Crystal; Space group; Case; Method; Remark; Result; observed
Ti5NbN6; #164; -; DFT (PBE); -; calculated electronic band gap 0.00 eV; -
yttrium niobate; #115; -; DFT (PBE); -; heat of formation -2.94 eV/atom; -
Sn3Si2C3; #38; -; DFT (PBE); -; volume 18.5 Å^3/atom; -
ordered CdSe0.25Te0.75; #25; -3% (100) biaxial strain; DFT (PBEsol); -; electron band mass 0.06 m_e; -
ordered Sc0.5In0.375Al0.125N; #6; -; r2SCAN meta-GGA; -; "length of lattice vector a 5.534 angstrom; cell parameter along the b axis 3.200 angstrom; cell parameter along the c axis 10.58 angstrom; ρ 5.964 g/cc; average nearest-neighbor distance 2.217 angstrom; conventional unit cell angle β 99.89 degrees"; -
GeS2; P42/nmc; -; MACE-MPA-0 (machine-learned potential); doubtful: it includes the strain energy of another functional's geometry; heat of formation -0.24 eV/atom; GeS2 (phase not stated): formation enthalpy -125.4 kJ/mol (298 K)
cementite-type nickel carbide; -; -; r2SCAN meta-GGA; -; mean density of states in a window of roughly ±0.4 eV centred on EF 0.637 states/eV per atom; -
SnSi2Ge3; Cm; Cm order with 50% unlike pairs; DFT (PBEsol); -; energy measured from that of the Cm ordering with an unlike-pair fraction of 44% -12.22 meV/atom; -
ordered W0.5Mo0.5Te2; -; two-dimensional (2D) nanosheet, biaxial in-plane strain ε = +0.8%; DFT (PBE); without LO-TO splitting; highest-frequency Γ mode without LO–TO splitting 276 cm-1; -
MnCoPd2; Pmmm; -0.5% uniaxial strain along [001]; DFT (PBE); -; "length of lattice vector a 2.767 angstrom; cell parameter along the b axis 3.743 angstrom; cell parameter along the c axis 5.435 angstrom; ρ 9.638 g/cc; average nearest-neighbor distance 2.676 angstrom; shortest Mn–X distance (X in the first shell) 2.710 angstrom"; -
Fe2Rh3In; #164; -; DFT (PBEsol); -; volume 14.1 Å^3/atom; -
Mn3Ta4O12F2; R-3m; -; PBE+U; -; heat of formation -3.00 eV/atom; -
C4Si; #166; -; r2SCAN meta-GGA; -; "modulus of rigidity (Hill average) 283.6 GPa; aggregate Young's modulus Y (VRH) 647.9 GPa; single-crystal elastic constant C11 661.4 GPa; single-crystal elastic constant C12 113.8 GPa; single-crystal elastic constant C13 80.74 GPa"; -
SnSi3Ge4; P-43m; +2% biaxial strain in the (001) plane; r2SCAN meta-GGA; -; "energy relative to the unstrained structure 7.724 meV/atom; half-trace of the in-plane stress tensor (compression negative) 2.661 GPa"; -
ordered GeS0.125Se0.875; #6; -; DFT (PBE); -; calculated smallest valence-to-conduction band gap at the same k-point 0.714 eV; -
ordered Ba0.5Sr0.5ZrO3; #225; -2.4% (001) biaxial strain; PW91; -; calculated smallest valence-to-conduction band gap at the same k-point 3.347 eV; -
TiSF2; #123; -; r²SCAN+SOC; -; calculated smallest valence-to-conduction band gap at the same k-point 0.342 eV; -
Cd2ZnTe3; #36; -; DFT (PBEsol); -; first-shell Zn bond distance (max.) 2.660 angstrom; -
EuSrO2; #10; -; HSE06 hybrid DFT; -; magnetic moment per atom 1.75 μB per atom; -
ordered AlP0.5As0.5; #160; -; GFN1-xTB (tight binding); doubtful: it includes the strain energy of another functional's geometry; relative energy vs. P-4m2 ordering 2.549 meV/atom; -
ordered In0.5Ga0.25Al0.25As0.75P0.25; #8; +2.4% biaxial strain parallel to (001), zero out-of-plane strain; PBE0@PBE; -; calculated smallest valence-to-conduction band gap at the same k-point 1.547 eV; -
ordered Hg0.25Zn0.75Se; #156; -; Stillinger-Weber (force field); without LO-TO splitting; highest-frequency Γ mode without LO–TO splitting 329 cm-1; -
Na6Se2O8FCl; #225; -; DFT (PBEsol); -; heat of formation -1.59 eV/atom; -
LuIn2Ga; P4/mmm; -0.8% uniaxial strain along [100]; r2SCAN meta-GGA; -; calculated electronic band gap 0.00 eV; -